First-principles data

PBEsol ΔSCF on r2SCAN+rVV10 geometries gives an N atom (in C6H18HfN3; bonded to 2 C and Hf) of the adsorbed product of the step Hf(NMe2)4 → Hf(NMe2)3* + NMe2* on uncovered (0001) face of ruthenium (adsorbed at an areal density of 0.99/nm²) (remark: its lab check passed, but had no case like this; the product may have lower forms; the hole is probably overscreened in this small cell) a N 1s core-level binding energy relative to EF (calibrated against one experimental peak) of 398.15 eV. PBEsol ΔSCF on r2SCAN+rVV10 geometries predicts that an N atom (bonded to 2 C and Hf) of intact adsorbed HfCp(NMe2)3 on clean amorphous InGaZnO4 (adsorbed at an areal density of 0.86/nm²) (remark: its lab check passed, but had no case like this; one small patch, and a learned potential made the glass) has an EB(N 1s) (adsorbate-free surface E_vac = 0, calibrated to one experimental line) of 403.41 eV. HSE06 ΔSCF on r2SCAN+rVV10 geometries predicts that an N atom (in C9H17HfN2; bonded to 2 C and Hf; accepting an H bond from N; one of 2 alike) of the adsorbed product of the step N-H* + HfCp(NMe2)3 → N-Hf(C5H5)(NMe2)2* + HNMe2 on β-Si3N4(0001) with 6.0 NH2 and 6.0 NH per nm² (coverage 0.67 per nm²) (remark: its lab check passed, but had no case like this; the product may have lower forms) has an EB(N 1s) (adsorbate-free surface E_vac = 0, calibrated to one experimental line) of 402.01 eV and a ΔEB(N 1s) relative to the substrate line of 1.58 eV. r2SCAN ΔSCF on r2SCAN+rVV10 geometries predicts that an N atom (in a molecule with no bond to the surface; bonded to H and 2 C; accepting an H bond from O) of intact adsorbed HNMe2 on SiO2(101) (α-cristobalite, single SiOH: 4.9 nm⁻²) (adsorbed at an areal density of 0.61/nm²) (remark: its lab check passed, but had no case like this) has an EB(N 1s) (adsorbate-free surface E_vac = 0, calibrated to one experimental line) of 405.21 eV. HSE06 ΔSCF on r2SCAN+rVV10 geometries gives a surface N atom (bonded to 4 Al; 2.7 Å below the surface's top heavy atom; one of 6 alike) of AlN(10-10) with coadsorbed NH2 and H, one on each first-layer Al and N atom, respectively (remark: its lab check passed, but had no case like this) a N 1s XPS binding energy on the vacuum scale with single-line experimental calibration of 400.97 eV and a ΔEB(N 1s) relative to the substrate line of 0.03 eV.